Calculations on amorphous Ge28Se49S23 with r²SCAN+rVV10 (remark: a learned potential made the glass) yield a harmonic heat capacity (100 K) of 0.229 J/(g K), a harmonic heat capacity (150 K) of 0.285 J/(g K), a harmonic heat capacity (200 K) of 0.317 J/(g K), a harmonic heat capacity (250 K) of 0.335 J/(g K), a harmonic heat capacity (300 K) of 0.346 J/(g K) and a harmonic heat capacity (400 K) of 0.358 J/(g K).
With r²SCAN+rVV10, we obtain for amorphous Si72B28 oxynitride with 51% N (remark: a learned potential made the glass) a harmonic heat capacity (500 K) of 1.02 J/(g K) and a harmonic heat capacity (600 K) of 1.10 J/(g K).
Calculations on amorphous 75.8TiO2-24.2Nb2O5 (mol%) with r²SCAN+rVV10 (remark: a learned potential made the glass) yield a harmonic heat capacity (500 K) of 0.696 J/(g K) and a harmonic heat capacity (600 K) of 0.723 J/(g K).
Calculations on a-Ge22Se39Te39 with r²SCAN+rVV10 (remark: a learned potential made the glass) yield a harmonic heat capacity (500 K) of 0.254 J/(g K) and a harmonic heat capacity (600 K) of 0.255 J/(g K).
Calculations on a-Ge20Sb5S48Te27 with r²SCAN+rVV10 (remark: a learned potential made the glass) yield a harmonic heat capacity (500 K) of 0.342 J/(g K) and a harmonic heat capacity (600 K) of 0.346 J/(g K).
With DFT-r2SCAN, we obtain for amorphous Fe76P24 alloy (remark: a learned potential made the glass) a harmonic heat capacity (100 K) of 0.249 J/(g K), a harmonic heat capacity (150 K) of 0.346 J/(g K), a harmonic heat capacity (200 K) of 0.400 J/(g K), a harmonic heat capacity (250 K) of 0.431 J/(g K), a harmonic heat capacity (300 K) of 0.450 J/(g K) and a harmonic heat capacity (400 K) of 0.471 J/(g K).
With r²SCAN+rVV10, we obtain for a-Ge41Sb25Se34 (remark: a learned potential made the glass) a harmonic heat capacity (100 K) of 0.205 J/(g K), a harmonic heat capacity (150 K) of 0.242 J/(g K), a harmonic heat capacity (200 K) of 0.260 J/(g K), a harmonic heat capacity (250 K) of 0.269 J/(g K), a harmonic heat capacity (300 K) of 0.274 J/(g K) and a harmonic heat capacity (400 K) of 0.279 J/(g K).
Calculations on a-Si90H10 (density 2.382 g/cm³) with r²SCAN+rVV10 (remark: a learned potential made the glass) yield a harmonic heat capacity (100 K) of 0.302 J/(g K), a harmonic heat capacity (150 K) of 0.468 J/(g K), a harmonic heat capacity (200 K) of 0.595 J/(g K), a harmonic heat capacity (250 K) of 0.686 J/(g K), a harmonic heat capacity (300 K) of 0.749 J/(g K) and a harmonic heat capacity (400 K) of 0.826 J/(g K).
With r²SCAN+rVV10, we obtain for amorphous 46Bi2O3-54PbO (mol%) (remark: a learned potential made the glass) a harmonic heat capacity (100 K) of 0.129 J/(g K), a harmonic heat capacity (150 K) of 0.165 J/(g K), a harmonic heat capacity (200 K) of 0.189 J/(g K), a harmonic heat capacity (250 K) of 0.206 J/(g K), a harmonic heat capacity (300 K) of 0.217 J/(g K) and a harmonic heat capacity (400 K) of 0.230 J/(g K).
With DFT-r2SCAN, we obtain for amorphous W76Ni24 alloy (remark: a learned potential made the glass; some cells are partly ordered) a harmonic heat capacity (500 K) of 0.159 J/(g K) and a harmonic heat capacity (600 K) of 0.160 J/(g K).
Calculations on amorphous 70TeO2–30B2O3 (mol%) with r²SCAN+rVV10 (remark: a learned potential made the glass) yield a harmonic heat capacity (500 K) of 0.555 J/(g K) and a harmonic heat capacity (600 K) of 0.584 J/(g K).
Calculations on a-Sb50As17Se33 with r²SCAN+rVV10 (remark: a learned potential made the glass) yield a harmonic heat capacity (100 K) of 0.194 J/(g K), a harmonic heat capacity (150 K) of 0.221 J/(g K), a harmonic heat capacity (200 K) of 0.233 J/(g K), a harmonic heat capacity (250 K) of 0.239 J/(g K), a harmonic heat capacity (300 K) of 0.242 J/(g K) and a harmonic heat capacity (400 K) of 0.246 J/(g K).
With r²SCAN+rVV10, we obtain for amorphous 55SiO2-39.2MgO-5.8Al2O3 (mol%) (remark: a learned potential made the glass) a harmonic heat capacity (500 K) of 1.01 J/(g K) and a harmonic heat capacity (600 K) of 1.07 J/(g K).
With DFT-r2SCAN, we obtain for amorphous Fe64Hf19B17 alloy (remark: a learned potential made the glass) a harmonic heat capacity (100 K) of 0.176 J/(g K), a harmonic heat capacity (150 K) of 0.235 J/(g K), a harmonic heat capacity (200 K) of 0.270 J/(g K), a harmonic heat capacity (250 K) of 0.291 J/(g K), a harmonic heat capacity (300 K) of 0.305 J/(g K) and a harmonic heat capacity (400 K) of 0.321 J/(g K).
Calculations on amorphous 34.2Nb2O5-29.5WO3-26.8TiO2-9.4SiO2 (mol%) with r²SCAN+rVV10 (remark: a learned potential made the glass) yield a harmonic heat capacity (500 K) of 0.540 J/(g K) and a harmonic heat capacity (600 K) of 0.562 J/(g K).
With r²SCAN+rVV10, we obtain for amorphous Al61Zr31Hf8 oxide (remark: a learned potential made the glass) a harmonic heat capacity (100 K) of 0.177 J/(g K), a harmonic heat capacity (150 K) of 0.295 J/(g K), a harmonic heat capacity (200 K) of 0.396 J/(g K), a harmonic heat capacity (250 K) of 0.476 J/(g K), a harmonic heat capacity (300 K) of 0.538 J/(g K) and a harmonic heat capacity (400 K) of 0.619 J/(g K).
Calculations on amorphous 63.7HfO2-26.4SiO2-9.9La2O3 (mol%) with r²SCAN+rVV10 (remark: a learned potential made the glass) yield a harmonic heat capacity (500 K) of 0.382 J/(g K) and a harmonic heat capacity (600 K) of 0.397 J/(g K).
Calculations on amorphous Fe62Cr20B18 with DFT-r2SCAN (remark: a learned potential made the glass) yield a harmonic heat capacity (500 K) of 0.503 J/(g K) and a harmonic heat capacity (600 K) of 0.511 J/(g K).
Calculations on amorphous 39.2B2O3-27.5Al2O3-33.3SiO2 (mol%) with r²SCAN+rVV10 (remark: a learned potential made the glass) yield a harmonic heat capacity (100 K) of 0.290 J/(g K), a harmonic heat capacity (150 K) of 0.451 J/(g K), a harmonic heat capacity (200 K) of 0.592 J/(g K), a harmonic heat capacity (250 K) of 0.713 J/(g K), a harmonic heat capacity (300 K) of 0.816 J/(g K) and a harmonic heat capacity (400 K) of 0.976 J/(g K).
With r²SCAN+rVV10, we obtain for amorphous As21S79 (remark: a learned potential made the glass) a harmonic heat capacity (100 K) of 0.327 J/(g K), a harmonic heat capacity (150 K) of 0.419 J/(g K), a harmonic heat capacity (200 K) of 0.478 J/(g K), a harmonic heat capacity (250 K) of 0.515 J/(g K), a harmonic heat capacity (300 K) of 0.539 J/(g K) and a harmonic heat capacity (400 K) of 0.566 J/(g K).
With r²SCAN+rVV10, we obtain for amorphous 56.5Ta2O5-17.6Al2O3-11.1Nb2O5-14.8SiO2 (mol%) (remark: a learned potential made the glass) a harmonic heat capacity (100 K) of 0.145 J/(g K), a harmonic heat capacity (150 K) of 0.216 J/(g K), a harmonic heat capacity (200 K) of 0.273 J/(g K), a harmonic heat capacity (250 K) of 0.317 J/(g K), a harmonic heat capacity (300 K) of 0.351 J/(g K) and a harmonic heat capacity (400 K) of 0.397 J/(g K).
Calculations on amorphous Zr78Si22 alloy with DFT-r2SCAN (remark: a learned potential made the glass) yield a harmonic heat capacity (100 K) of 0.204 J/(g K), a harmonic heat capacity (150 K) of 0.255 J/(g K), a harmonic heat capacity (200 K) of 0.280 J/(g K), a harmonic heat capacity (250 K) of 0.294 J/(g K), a harmonic heat capacity (300 K) of 0.302 J/(g K) and a harmonic heat capacity (400 K) of 0.311 J/(g K).
With r²SCAN+rVV10, we obtain for a-Si38Ge31Se31 (remark: a learned potential made the glass) a harmonic heat capacity (500 K) of 0.414 J/(g K) and a harmonic heat capacity (600 K) of 0.419 J/(g K).
With r²SCAN+rVV10, we obtain for a-Si35Te65 (remark: a learned potential made the glass) a harmonic heat capacity (500 K) of 0.260 J/(g K) and a harmonic heat capacity (600 K) of 0.263 J/(g K).